Task: estimate the r²SCAN result for CoTe₃ in Im-3.
Answer: volumetric mass density 6.88 g/cc, E_hull (compound itself excluded from the hull) 127 meV atom⁻¹, cohesion energy 2.88 eV per atom and Fermi-level density of states 0.19 per eV per atom

Q: What does r²SCAN+rVV10 give for VLuO₄ in C2/m?
A: The volumetric mass density is 7.29 g/cc and the cohesion energy is 6.69 eV per atom.
Experimentally, VLuO4 (zircon type, I41/amd) has a density of 6.23 g/cm³.

Task: estimate the r²SCAN result for PbMnHf in P4/nmm.
Answer: volumetric mass density 10.59 g/cc, cohesion energy 4.15 eV per atom and Fermi-level density of states 0.32 per eV per atom

Q: What does r²SCAN+rVV10 give for NbSiSe₃ in R-3?
A: The volumetric mass density is 5.15 g/cc, the E_hull (compound itself excluded from the hull) is 131 meV atom⁻¹ and the cohesion energy is 4.59 eV per atom.

Q: What does r²SCAN give for VNb₄Ti₄Na₂N₁₁ in R-3m?
A: The volumetric mass density is 5.88 g/cc, the E_hull (compound itself excluded from the hull) is 8 meV atom⁻¹, the cohesion energy is 6.16 eV per atom and the Fermi-level density of states is 0.05 per eV per atom.

Task: estimate the r²SCAN+rVV10 result for Sn₂InCd₄Li₈SbTe₁₆ in P-4.
Answer: volumetric mass density 4.79 g/cc, E_hull (compound itself excluded from the hull) 37 meV atom⁻¹ and cohesion energy 2.83 eV per atom

Q: What does r²SCAN+rVV10 give for SnHfSe₄ in Pmc2₁?
A: The volumetric mass density is 6.49 g/cc, the E_hull (compound itself excluded from the hull) is 58 meV atom⁻¹ and the cohesion energy is 4.43 eV per atom.

Q: What does r²SCAN give for Ni₁₅ScLa₄₇N in Cm?
A: The volumetric mass density is 6.41 g/cc, the E_hull (compound itself excluded from the hull) is 35 meV atom⁻¹, the cohesion energy is 4.30 eV per atom and the Fermi-level density of states is 1.00 per eV per atom.

Q: What does r²SCAN give for InCuSi₄P₄ in P1?
A: The volumetric mass density is 3.51 g/cc, the E_hull (compound itself excluded from the hull) is 28 meV atom⁻¹ and the cohesion energy is 4.07 eV per atom.

Q: What does r²SCAN give for Al₂MnGeN₄ in Pmn2₁?
A: The volumetric mass density is 4.42 g/cc, the E_hull (compound itself excluded from the hull) is 28 meV atom⁻¹ and the cohesion energy is 5.17 eV per atom.

Task: estimate the r²SCAN+rVV10 result for AlZr₂N in P6₃/mmc.
Answer: volumetric mass density 5.69 g/cc, E_hull (compound itself excluded from the hull) 60 meV atom⁻¹, cohesion energy 6.36 eV per atom and Fermi-level density of states 0.37 per eV per atom

Q: What does r²SCAN give for Pt₃OsSi₂ in P-4m2?
A: The volumetric mass density is 15.14 g/cc, the E_hull (compound itself excluded from the hull) is 52 meV atom⁻¹, the cohesion energy is 6.34 eV per atom and the Fermi-level density of states is 0.45 per eV per atom.